hydroxylated (-111) surface of monoclinic HfO2, bearing 2.3 terminal and 2.3 bridging OH groups per square nanometre, reaction O-H* + Cu(hfac)(vtms) → O-Cu(vtms)* + Hhfac (first ligand exchange; vtms = vinyltrimethylsilane), slab model with a 1.31 nm² lateral cell
functional: r²SCAN+rVV10
Bader charge of the reacting H atom at the transition state: 0.64 e
Bader charge of the reacting Cu atom at the transition state: 0.82 e

reaction Rh(acac)(cod)* → Rh(cod)* + acac* on Rh(111) precovered with 5.7 CO per nm², 1.57 nm² cell, acac: acetylacetonate, cod: 1,5-cyclooctadiene
functional: harmonic transition-state theory on rev-vdW-DF2
remark: this method missed its lab check on clean surfaces' barriers; DFT didn't follow the whole path; may be too fast, as any rise to the separated fragments isn't counted
log10 of the forward rate constant in s⁻¹ (200 °C): 10.3
log10 of the forward rate constant in s⁻¹ (300 °C): 11.1
log10 of the forward rate constant in s⁻¹ (400 °C): 11.7
log10 of the reaction probability per collision from the gas (300 °C, if the layer doesn't block it): 0.0

amorphous oxide of Ga and Zn in the atomic ratio 1:5, Zn atom (bonded to 4 O; 3.45 Å from the defect) at an O vacancy holding one H (charge -1; as H on metal; the missing O was bonded to 1 Ga and 3 Zn; nearest metals Ga at 1.6 Å, Zn at 1.7 Å, Zn at 2.1 Å, Zn at 2.2 Å and Zn at 3.0 Å)
functional: r2SCAN
remark: not checked against measurements; a learned potential made the glass; it may ionize in a larger cell; metals trap two of the electrons, and in HSE06 such forms are almost never as stable as charge +1; without the cell's charged background, about 0.2 eV higher per unit of positive charge; with the core hole its sign may differ
initial-state Zn 1s binding-energy shift (relative to its element's mean in the defect-free film): -0.02 eV
initial-state Zn 1s binding-energy shift (relative to the same atom without the defect): -0.29 eV

Q³ α-cristobalite SiO2(101) surface (4.9 SiOH nm⁻²), band of the O-H stretch of weakly hydrogen-bonded OH bonded to Si (the lower in wavenumber of 2 such; one mode per cell) at the reacting site after the step O-H* + MoCl5 → O-MoCl4* + HCl, computational cell 1.6 nm² in area
functional: r²SCAN+rVV10
remark: the product may have lower forms
mean length of the stretching bonds: 0.968 Å
Cartesian force constant between the bond's two atoms (along the bond): 46.1 eV/Å²
hydrogen-bond length from H to Cl: 2.34 Å

the product complex of the gas-phase abstraction Ga(CH3)3 + NH2 → Ga(CH2)(CH3)2 + NH3, doublet
functional: PBE0-D3(BJ)//ωB97X-D3(BJ)
remark: not checked against measurements
enthalpy at 298 K relative to the separated reactants: -97.9 kJ/mol

gas-phase dissociative ionization e⁻ + Ir(Me-amd) → Ir + Me-amd⁺ (rearranged) + 2 e⁻, Me-amd: N,N'-dimethylacetamidinato
functional: CCSD(T)//ωB97X-D3(BJ)
remark: not checked against measurements; includes a large, rough spin-orbit shift
thermochemical threshold energy at 0 K: 11.42 eV

reaction 7/6 [Al(N(CH3)2)3]2(g) + TiI4(g) → TiAl(s) + 4/3 AlI3(g) + 7/2 HN(CH3)2(g) + 7/2 CH3NCH2(g)
functional: RPBE//rev-vdW-DF2
remark: this method missed its lab check, putting depositions too far uphill
electronic reaction energy: 5.21 eV
reaction free energy with each gas at 1 bar (200 °C): -0.25 eV
reaction free energy with each gas at 1 bar (300 °C): -1.30 eV
reaction free energy with each gas at 1 bar (400 °C): -2.34 eV

amorphous oxide of Ga and Zn in the atomic ratio 1:2, Ga atom (bonded to 4 O; 3.98 Å from the defect) at an O vacancy (charge +2; the missing O was bonded to 4 Zn; nearest metals Zn at 1.9 Å, Zn at 2.1 Å, Zn at 2.4 Å, Zn at 3.0 Å and Zn at 3.3 Å)
functional: HSE06 on r²SCAN geometries
remark: such values missed their lab check; a learned potential made the glass
quadrupole coupling C_Q of ⁷¹Ga: -11.9 MHz

oxygen interstitial close to the amorphous HfO2/amorphous Al2O3 interface, 0.9 Å from interface 2 in a-Al2O3, bonded to 2 O for q = +2 and to 2 Al + 2 Hf for q = -2
functional: r2SCAN
remark: one site in one model; one charge is only metastable; the glass itself may hold the carrier; the defect moves or rebonds away from this site; not converged with the cell's size; its depth differs with its charge; the same calculation in HSE06 missed its lab check
transition level above valence band of amorphous HfO2 (+2/0): -0.02 eV
transition level above valence band of amorphous HfO2 (+1/0): -0.20 eV

tetragonal (P42/nmc) HfO2 with Ba on 6.25% of the cation sites and compensating vacancies on 3.12% of the O sites, clamped to the polar phase's (111) plane at +2% biaxial strain, in its own lowest orientation, one quasi-random Hf30Ba2O62 cell
functional: HSE06 on r²SCAN+rVV10 geometries
remark: the same calculation in r2SCAN+rVV10 missed its lab check; the tetragonal cell is distorted, and is tetragonal only on average
energy relative to the polar Pca21 film: 3.1 meV per formula unit

amorphous Si3N4 surface bearing 4.3 fluorine atoms and 4.3 NH groups per square nanometer, etch step (*N)3SiF + H(g) → (*N)2SiHF + *N• (H• breaking the Si-N back bond, from the Si side), pre-reaction Si–F 1.58 Å, Si–N 1.73/1.77/1.80 Å at the reacting Si, 1.80 Å bond cleaved, 1.16 nm² in-plane cell
functional: RPBE//r²SCAN+rVV10
remark: not checked against measurements; one patch of a glass that a learned potential made; one site of one small amorphous model; the surface is metastable, as it has a lower form
adsorption energy before reaction (negative if bound): -0.01 eV

ordered AlSb0.125As0.875 in F-43m, antimony-site selenium (Se(Sb)), alloy with an ordered atomic arrangement
functional: DD-RSH-CAM
remark: this method missed its lab check
highest stable charge: 1 e
lowest stable charge: 0.00 e